Relaxed structures from a DFT study of an O vacancy near the interface of amorphous HfO2 on amorphous In2O3

They can include metastable forms and reference structures, such as a clean host or a free molecule. Learned potentials proposed many of the starting structures, and made any amorphous part.

A periodic cell (Hf80In104O315), relaxed in HSE06:
499
Lattice="11 11 0 -11 11 0 0 0 26.2338" pbc="T T T"
O -0.132 9.497 0.023
O -0.133 20.494 0.028
Hf 7.706 8.114 0.228
O -1.485 7.168 0.302
Hf -3.286 8.116 0.252
O -5.22 9.458 0.3
O 5.775 9.451 0.294
O -1.493 18.154 0.28
O -0.007 4.537 0.401
Hf -5.439 5.509 0.36
O -0.005 15.544 0.406
Hf -5.424 16.511 0.362
O 3.872 6.453 0.521
O 3.864 17.457 0.537
In 1.79 5.672 0.573
In -1.171 11.235 0.64
In 9.826 11.23 0.635
O -9.957 11.849 0.574
O 1.04 11.857 0.572
In 1.787 16.681 0.578
O -3.266 11.849 0.745
O 7.732 11.838 0.736
O 2.711 3.668 1.001
O 2.713 14.672 1
O -8.265 9.707 1.105
O 2.725 9.713 1.093
In 0.756 2.898 1.426
In -6.776 8.31 1.386
In 4.205 8.31 1.367
In -5.271 11.347 1.408
In 5.725 11.345 1.4
In 0.758 13.905 1.431
O -4.492 7.124 1.633
O 6.528 7.106 1.62
O -7.217 12.283 1.618
O 3.781 12.284 1.612
O -2.36 9.331 1.703
O 8.642 9.318 1.687
O -1.103 1.957 1.915
In -0.273 8.323 1.911
O -1.1 12.961 1.921
In -0.281 19.317 1.905
In -3.056 13.859 2.047
In 7.942 13.857 2.041
O 1.503 7.221 2.063
O -5.425 15.616 2.136
O 5.576 15.616 2.132
O 1.497 18.223 2.072
In -8.896 11.162 2.457
In 2.101 11.165 2.451
O -4.881 13.027 2.632
O 6.118 13.024 2.625
In -6.797 14.08 2.706
In 4.2 14.081 2.703
O 1.003 4.744 2.901
O 1.009 15.745 2.906
O -2.701 4.724 2.974
O -2.693 15.727 2.969
O 0.22 10.153 3.077
O 0.22 21.15 3.072
O 1.351 1.954 3.296
O 4.189 7.605 3.348
O -5.35 10.23 3.268
O 5.652 10.222 3.252
O 1.354 12.956 3.299
In -4.409 5.914 3.44
O -6.808 7.604 3.367
In -3.517 9.233 3.376
In 7.481 9.221 3.357
In -4.402 16.906 3.439
In -0.837 5.329 3.62
In -0.833 16.323 3.631
O -0.935 18.428 3.748
In 2.356 6.463 3.783
O -0.934 7.432 3.751
In 2.355 17.461 3.79
In -0.719 1.46 3.945
In -0.718 12.464 3.95
O -2.751 13.044 4.12
O 8.251 13.04 4.11
O 3.489 4.527 4.169
O 3.49 15.532 4.172
O -3.792 7.577 4.465
O 7.205 7.572 4.459
O -8.331 10.583 4.519
O 2.671 10.584 4.505
In -4.655 11.988 4.579
In 6.347 11.977 4.566
O 4.364 13.044 4.647
In 1.581 3.618 4.657
O -6.635 13.036 4.657
In 1.583 14.618 4.665
O -0.559 3.431 4.794
In 4.217 9.081 4.842
O -0.557 14.431 4.79
In -6.789 9.079 4.861
O 7.914 10.466 4.94
In 0.795 9.605 5.048
O -3.109 10.472 4.972
In 0.794 20.59 5.035
O 2.234 8.056 5.285
O 2.235 19.05 5.295
O -4.574 5.027 5.41
O -4.57 16.016 5.413
In -2.688 3.581 5.555
O 1.284 5.595 5.567
In -2.025 7.514 5.643
In -2.681 14.575 5.579
O 1.284 16.591 5.577
In -2.023 18.512 5.63
O -0.288 0.47 5.692
O -1.768 5.487 5.667
O -0.301 11.471 5.699
O -1.759 16.485 5.683
In -6.202 14.751 5.811
In 4.801 14.754 5.809
O 5.098 10.72 6.136
In -7.794 11.896 6.14
In 3.215 11.898 6.119
O -5.922 10.716 6.181
O -4.306 13.397 6.24
O 6.691 13.409 6.219
O 1.824 2.546 6.418
O 1.827 13.547 6.426
O -0.642 8.901 6.463
O -0.632 19.892 6.454
O -6.365 7.95 6.635
O 4.648 7.947 6.609
In -2.01 10.549 6.688
In 9.01 10.54 6.662
In -0.233 4.951 7.002
In 2.62 6.742 6.979
In -0.221 15.947 7.028
In 2.62 17.735 6.995
In -4.976 6.366 7.142
In 6.026 6.357 7.142
O 4.178 5.241 7.21
O -3.397 7.857 7.177
O 7.611 7.869 7.167
O 4.192 16.235 7.224
O -1.349 14.116 7.44
In 0.339 1.588 7.531
O -1.353 3.128 7.453
In 0.347 12.577 7.54
O -6.789 13.382 7.458
O 4.219 13.371 7.452
O -9.105 10.922 7.627
O 1.899 10.906 7.583
In 5.752 9.342 7.848
In -5.299 9.366 7.887
In -5.005 12.383 7.881
In 6.008 12.376 7.852
O 7.421 10.776 8.045
O 1.559 5.011 8.138
O -3.601 10.77 8.095
O 1.588 16.023 8.148
O -0.934 6.438 8.31
O -0.909 17.423 8.34
O -0.867 11.1 8.399
O 10.142 11.103 8.389
O 1.66 7.685 8.539
In 2.971 3.627 8.554
O -3.731 5.156 8.62
In 0.374 9.281 8.587
In 2.975 14.609 8.552
O -3.704 16.15 8.591
O 1.682 18.689 8.563
In 0.407 20.29 8.592
O 4.736 10.943 8.95
O -6.304 10.991 9.014
In -2.731 7.175 9.084
O -5.046 7.692 9.106
O 5.957 7.656 9.08
In -2.71 18.173 9.069
O 1.502 2.185 9.363
In -2.294 3.509 9.36
O 1.546 13.146 9.367
In -2.269 14.499 9.359
In 2.699 11.322 9.555
In -8.339 11.375 9.619
O -4.395 13.397 9.601
O 6.633 13.372 9.585
In 0.686 6.068 9.697
O -1.436 8.873 9.706
In 0.712 17.055 9.736
O -1.406 19.862 9.679
O -0.564 4.382 10.038
In -2.375 10.808 10.029
In 8.655 10.793 9.983
O -0.497 15.314 9.976
O 4.065 4.235 10.155
O 4.046 15.174 10.194
In -4.943 15.491 10.162
In 6.031 15.464 10.18
O -9.607 9.976 10.436
O 1.412 9.952 10.388
O -1.677 1.811 10.631
O -1.697 12.796 10.615
O 6.731 9.972 10.764
In 5.662 11.755 10.802
O -4.369 10.037 10.862
In -5.433 11.871 10.856
In 0.354 2.888 11.095
In 5.694 8.002 11.134
In 0.425 13.897 11.125
O -3.074 7.302 11.176
In -5.337 7.995 11.156
O -3.053 18.306 11.156
O -3.189 4.24 11.323
O -7.429 7.431 11.271
O 3.585 7.441 11.251
O 3.698 12.024 11.274
O -7.402 12.186 11.339
O -3.157 15.261 11.297
O 0.464 7.16 11.429
O 0.462 18.176 11.448
O 1.684 4.742 11.539
O 1.667 15.799 11.544
O -5.27 5.892 11.717
O 5.755 5.91 11.702
In -1.311 8.267 11.818
In 1.998 8.604 11.841
In -1.3 19.277 11.803
In 3.675 5.431 11.938
In 1.997 19.6 11.87
In 3.652 16.421 11.968
O -2.016 10.26 12.107
O 9.047 10.288 12.055
In -2.687 13.584 12.417
In 8.27 13.57 12.44
O 6.743 12.148 12.481
O -4.276 12.233 12.487
O 0.957 1.602 12.726
In -3.34 5.867 12.728
In -3.316 16.877 12.71
O 1.151 12.765 12.776
O -0.76 3.689 12.888
In 0.23 5.512 12.916
O -0.764 14.684 12.854
In 3.207 13.107 12.95
In 0.233 16.529 12.995
O 5.825 8.707 13.145
In -3.919 10.281 13.15
In -7.963 13.276 13.057
O -6.536 14.724 13.101
O 4.414 14.711 13.129
O -5.193 8.659 13.177
In 7.219 10.246 13.24
O 0.186 8.996 13.316
In 10.496 11.019 13.322
O 0.201 20.084 13.293
O -1.497 6.768 13.394
O -1.496 17.798 13.388
O -7.892 9.107 13.548
O 3.104 9.078 13.528
In -0.833 10.749 13.741
O -1.706 12.589 14.013
O 9.271 12.574 14.018
O 3.981 6.103 14.137
O 1.646 3.905 14.214
O 7.169 14.435 14.176
O -3.775 14.46 14.173
O 3.989 17.106 14.188
O 1.467 15.132 14.321
Hf 0.18 13.657 14.543
O -4.268 17.001 14.544
Hf 0.127 2.683 14.601
O -4.252 5.973 14.582
O -7.33 12.038 14.593
O 3.69 11.967 14.593
Hf -6.502 8.124 14.728
Hf 4.523 8.105 14.685
O -2.205 9.311 14.685
O 8.73 9.321 14.669
O 0.811 17.577 14.738
O 0.776 6.368 14.756
In 2.238 10.416 14.801
In -8.741 10.477 14.816
Hf -5.562 15.314 14.781
Hf 5.387 15.322 14.815
O 0.522 0.603 15.131
O -4.085 11.326 15.13
O 0.526 11.532 15.133
Hf -0.554 19.079 15.124
Hf -0.532 7.937 15.162
O 6.899 11.36 15.163
Hf 2.476 5.505 15.509
Hf 2.415 16.557 15.537
Hf -3.03 13.205 15.613
Hf 7.934 13.2 15.624
O -1.33 3.626 15.672
O 1.197 8.811 15.723
O -1.299 14.599 15.653
O 1.183 19.943 15.743
O -4.81 8.408 15.807
O 6.18 8.41 15.795
O 3.626 3.868 15.931
O 3.578 14.887 15.93
O 3.844 9.75 16.076
O -7.124 9.792 16.064
Hf -6.064 11.64 16.196
Hf 4.926 11.614 16.209
O -1.778 17.52 16.248
O -1.784 6.504 16.279
O 3.361 7.202 16.294
O -5.073 13.598 16.254
O 5.89 13.602 16.279
O 3.32 18.255 16.34
Hf -3.863 6.819 16.45
Hf -3.843 17.83 16.427
Hf -2.929 10.05 16.507
Hf 8.074 10.066 16.495
O 0.914 2.513 16.612
O -1.83 11.786 16.565
O 9.153 11.819 16.6
O 0.934 13.435 16.576
O -5.307 5.352 16.71
O -5.269 16.34 16.678
O -0.976 9.29 16.908
O -0.995 20.31 16.899
Hf -1.622 4.721 17.311
Hf -1.591 15.73 17.262
Hf 0.108 0.836 17.396
O 1.848 5.128 17.408
Hf 2.298 8.523 17.38
Hf 0.121 11.786 17.409
O 1.738 16.08 17.382
Hf 2.239 19.577 17.394
O -2.976 3.219 17.491
O -4.742 10.722 17.479
O 6.239 10.679 17.474
O -2.943 14.22 17.469
O -7.334 12.179 17.624
O 3.646 12.168 17.62
Hf 2.573 14.147 17.635
Hf 2.605 3.172 17.662
O -3.203 8.357 17.764
O 7.794 8.357 17.764
O 1.515 10.401 17.904
O -9.51 10.468 17.923
Hf -4.737 14.974 17.985
Hf 6.229 14.981 18.01
O 0.673 7.481 18.129
O 0.658 18.509 18.135
O -3.348 16.603 18.232
O -3.365 5.604 18.257
O -6.567 14.427 18.573
O 4.395 14.429 18.569
O -0.346 4.457 18.76
Hf -1.076 8.6 18.834
O -2.516 10.36 18.816
O 8.459 10.358 18.828
O -0.389 15.45 18.777
Hf -1.105 19.614 18.824
O 1.502 12.683 18.947
O -0.89 1.558 19.049
O 1.538 1.755 18.964
O -0.91 12.546 19.038
Hf 6.539 9.643 19.131
Hf -4.433 9.669 19.128
O 3.212 9.018 19.203
O -7.829 9.079 19.192
Hf 1.241 5.875 19.376
O -5.179 7.843 19.389
O 5.789 7.801 19.368
Hf -8.069 11.186 19.386
Hf 2.927 11.157 19.379
Hf 1.199 16.836 19.364
O 2.198 3.994 19.649
O 2.126 14.903 19.635
O 3.124 17.301 19.584
O -1.991 7.206 19.922
O -6.027 10.723 19.925
O 4.977 10.783 19.872
O -1.973 18.191 19.912
Hf 0.257 2.957 20.142
Hf 0.239 13.931 20.13
O -4.819 15.417 20.078
O 6.116 15.463 20.093
Hf -3.881 6.396 20.235
Hf -3.873 17.375 20.202
O -0.504 9.896 20.259
O -0.52 20.895 20.258
Hf -2.044 11.573 20.433
Hf 8.954 11.581 20.428
Hf 3.953 7.596 20.477
Hf -6.995 7.699 20.512
Hf -6.863 14.668 20.546
Hf 4.08 14.657 20.535
O 0.448 7.426 20.619
O -3.78 12.771 20.625
O 7.222 12.791 20.626
O 0.473 18.423 20.642
O -7.321 12.701 20.802
O 3.643 12.695 20.806
O -3.803 10.214 21.062
O 7.168 10.226 21.06
O 0.286 4.912 21.172
O 1.929 10.728 21.216
O -9.081 10.753 21.213
O 0.276 15.9 21.178
O -1.378 2.452 21.342
O -2.579 5.117 21.29
O -1.4 13.452 21.344
O -2.576 16.123 21.298
O 5.42 6.575 21.457
O -5.547 6.669 21.512
Hf 5.63 11.762 21.529
Hf -5.356 11.756 21.555
Hf 0.834 9.084 21.735
Hf 0.827 20.095 21.735
Hf -1.115 6.517 21.846
Hf -3.552 14.478 21.844
Hf -1.109 17.517 21.841
Hf 7.425 14.486 21.85
O 1.121 2.478 21.989
O 3.204 4.696 21.995
O -3.211 7.555 22.038
O 2.745 8.018 22.008
O 1.094 13.46 21.993
O 3.191 15.706 21.987
O -3.246 18.567 22.001
O 2.758 19.082 22.044
O 5.367 13.838 22.146
O -5.611 13.833 22.162
O -1.672 11.094 22.384
O 9.315 11.098 22.378
O -1.002 8.497 22.649
O -1.012 19.496 22.64
O -6.74 10.925 22.746
O 4.265 10.932 22.738
Hf -8.509 12.069 22.815
Hf 2.489 12.067 22.811
Hf -2.96 9.537 22.9
Hf 8.026 9.535 22.89
Hf 1.324 4.439 23.008
Hf 1.315 15.437 23.01
O -4.568 4.788 23.193
O 0.672 6.454 23.167
O -4.557 15.779 23.201
O 0.675 17.453 23.173
Hf -0.762 1.758 23.28
Hf -0.763 12.761 23.286
Hf -4.572 6.812 23.392
Hf 6.408 6.803 23.355
O -4.217 11.303 23.526
O 6.785 11.298 23.534
O -2.781 13.749 23.517
O 8.212 13.754 23.511
O -4.862 8.839 23.64
O 6.139 8.831 23.645
Hf -6.572 15.385 23.646
Hf 4.417 15.396 23.637
O 1.131 9.016 23.826
O -10.168 11.585 23.814
O 0.833 11.578 23.823
O -7.986 13.808 23.834
O 3.001 13.813 23.825
O 1.118 20.023 23.832
O -1.731 6.236 23.932
O 4.51 6.436 23.94
O -1.733 17.241 23.917
O -0.233 3.624 23.989
Hf 2.583 7.298 24.006
O -0.238 14.627 23.999
O 4.519 17.439 23.967
Hf 2.583 18.303 24.007
O 2.486 5.21 24.507
Hf 5.014 10.298 24.547
O 2.486 16.213 24.501
Hf -5.989 10.298 24.557
Hf -0.547 7.851 24.704
Hf -0.549 18.856 24.695
O -2.44 8.976 24.811
O 8.567 8.987 24.802
O -7.517 8.923 24.917
O 3.482 8.923 24.908
O -7.854 11.443 24.881
O 3.149 11.448 24.873
O -1.628 12.093 25.023
O 9.376 12.1 25.02
Hf -3.551 12.744 25.111
Hf 7.447 12.734 25.104
In -1.575 4.676 25.312
In -1.576 15.7 25.32
O -4.135 6.56 25.414
O -4.147 17.566 25.385
Hf -9.246 10.124 25.54
Hf 1.75 10.135 25.527
O -6.013 14.895 25.537
O 4.981 14.896 25.527
O 1.242 7.313 25.599
O -5.504 12.116 25.601
O 5.493 12.117 25.598
O 1.244 18.323 25.602
In -7.437 13.244 25.897
In 3.561 13.247 25.892
O -3.123 3.549 26.184
O -3.122 14.558 26.188
